Simulation summary

tantalum ruthenium silicide (TaRu5Si4) (No. 123), +1.5% equibiaxial strain in (110), other strain components zero by GAM (remark: doubtful) => energy relative to the unstrained cell 10.41 meV/atom
ZrSnSeTe3 (No. 156) by HSE06 (remark: doubtful: it includes the strain energy of another functional's geometry) => formation energy -0.51 eV/atom
ordered Ta0.25Nb0.75Mo (No. 25) by r2SCAN+D3(BJ)-ATM => volume 16.9 Å³/atom
aluminium tantalate (AlTaO4) (No. 216) by DSH => calculated band gap 9.53 eV
titanium orthosilicate (TiSiO4) (No. 65) by revTPSS => volume 9.3 Å³/atom
ordered Cs0.25Rb0.25K0.5CdAs (No. 12), uniaxial strain ∥ [001]: +2.4% by PBEsol => volume 31.3 Å³/atom
Ga4NP2Sb (P3m1) by HSE06 => calculated band gap 0.00 eV
nickel gold silicide (Ni2AuSi) (No. 123), using the Ni2AuGa cell parameters by OFR2 (remark: doubtful) => density of states within about 0.2 eV of the Fermi level 0.782 states/eV per atom, largest spin moment on one atom 0.000 μB
In4GaBSb6 (No. 21) by PET-OMat-S (machine-learned potential) => volume 31.9 Å³/atom
BiSbSeTe2 (No. 10), uniaxial ε_[010] = +1.5%, ε_⊥ = 0 by r2SCAN+rVV10 => calculated smallest direct gap 0.301 eV
thallium bismuth antimonide (Tl4BiSb3) (No. 139), using the In4BiSb3 cell parameters by vdW-DF-cx => density of states within about 0.2 eV of the Fermi level 0.500 states/eV per atom
Ra2AsI (R-3m), -1% uniaxial strain along [11-20] by PBEsol (remark: doubtful) => mean electronic relative permittivity 6.351, long-wavelength refractive index (mean over directions) 2.520
europium copper cobalt phosphide (EuCuCoP2) (No. 119) by PBEsol => formation energy -0.84 eV/atom
ordered Mg0.25Zn0.75Te0.75Se0.25 (No. 38) by HSE06 => transverse speed of sound in a polycrystal 2.045 km/s, elastic Debye temperature 222.4 K
Sr2CuInO3Se (P4/nmm) by r2SCAN => lowest optical phonon at the zone centre (negative if imaginary) -49.91 cm⁻¹
silver manganese indium telluride (AgMn2InTe4) (No. 121), +0.75% biaxial strain parallel to (001) by PBEsol+U => magnetic moment 0.00 μB/atom
calcium magnesium selenide (Ca2MgSe3) (No. 71) by PBEsol => longitudinal speed of sound in a polycrystal 5.061 km/s, transverse speed of sound in a polycrystal 2.967 km/s, elastic Debye temperature 341.0 K
ordered Ti2In0.5Al0.5C (No. 187) by r2SCAN => formation energy -0.83 eV/atom
magnesium boronitride (Mg3BN3) (No. 123) by HSE06 => calculated band gap 1.35 eV
Zn2HgAsI3 (No. 6) by HSE06 => volume 35.6 Å³/atom
SrZnSi2N4 (No. 82) by rMGGAC => calculated band gap 2.48 eV
intermetallic HfZrZnIn (No. 99) by HSE06 (remark: without LO-TO splitting) => highest zone-center phonon 187 cm-1
Sr4CoAu (P4/mmm) by r2SCAN => volume 37.7 Å³/atom
In4Sb3Bi (No. 215) by HSE06 => volume 35.9 Å³/atom
intermetallic CaSc2Cu3 (No. 123) by r2SCAN => density of states within about 0.2 eV of the Fermi level 0.732 states/eV per atom
NaSr2LaSe4 (P2/m) by vdW-DF => volume 31.3 Å³/atom
ordered Ca0.5Sr0.5F (No. 166) by sX-LDA => calculated band gap 0.00 eV
yttrium indium gallium nitride (Y2In2GaN5) (No. 166) by r2SCAN => volume 12.7 Å³/atom
ordered Ga0.25Al0.75As0.75Sb0.25 (No. 156), -2.4% biaxial strain parallel to (0001) by GFN1-xTB (tight binding) (remark: without LO-TO splitting) => highest zone-center phonon 412 cm-1
ordered Al1.5Ga0.5NAs (No. 38) by PET-OMAD-S (machine-learned potential) => lowest optical phonon at the zone centre (negative if imaginary) 74.16 cm⁻¹
ordered Ga0.5Al0.5BN2 (No. 38), +0.8% biaxial strain parallel to (001) by r2SCAN => lowest optical phonon at the zone centre (negative if imaginary) 203.2 cm⁻¹, mean lattice thermal conductivity at 300 K 49.33 W/(m K), mean lattice thermal conductivity at 300 K with a single isotope of each element 51.55 W/(m K)
barium strontium arsenide (Ba2SrAs2) (No. 164) by PET-MAD-S 1.6 (machine-learned potential) => shear modulus (Hill average) 15.51 GPa, Young's modulus (Hill average) 40.46 GPa, elastic constant C11 59.62 GPa, elastic constant C12 30.38 GPa, elastic constant C13 23.70 GPa, elastic constant C33 42.59 GPa